According to r2SCAN meta-GGA, InSrGeH [#156] has a volume per atom of 21.9 Å³ per atom.